First-principles data

## TiCuTlN$_{2}$ [P$\bar{4}$m2, #115]
DFT-PBEsol results
formation energy from the elements: -0.4 eV per atom

## SnIn$_{2}$Ag$_{3}$ [P4/mmm, #123], uniaxial strain ∥ [100]: +1.5%
DFT (r2SCAN) results
theoretical energy gap: 0.0 eV

## SnGe$_{2}$O$_{6}$ [C222, #21]
DFT-PBE results
formation energy from the elements: -1.5 eV per atom

## RuWO5 [I4mm], at 6 GPa
DFT-PBE results
magnetic moment per atom: 0.1 Bohr magnetons per atom

## TiTaNiAl9 [Fmm2]
DFT-PBE results
formation energy from the elements: -0.3 eV per atom

## VCr7Co4As12 [Pm]
DFT-PBE results
formation energy from the elements: -0.2 eV per atom

## ZrSnS2Se2, sheet
DFT-PBEsol results
workfunction: 5.9 eV

## InB$_{2}$P$_{3}$ [R3, #146], (11$\bar{2}$0)-plane biaxial strain: +2%, cell clamped out of plane
HSE06@PBE results
theoretical energy gap: 1.1 eV

## ZrI4 [P-43m], +2% biaxial strain in the (001) plane
DFT (LDA) results
theoretical energy gap: 2.2 eV

## Al$_{5}$GaIn$_{2}$N$_{8}$ [P3m1, #156], -1.6% biaxial strain parallel to (0001)
DFT-PBE results
conduction-band effective mass: 0.25 m_0

## Mo$_{5}$As$_{4}$ [I4/m, #87]
AM05 results
DOS near E$_{F}$ (about ±0.2 eV): 0.454 states/eV per atom

## NiYC$_{2}$ [Amm2, #38]
RPBE results
DOS near E$_{F}$ (about ±0.2 eV): 0.313 states/eV per atom
average band velocity magnitude at E$_{F}$: 3.557 10⁵ m/s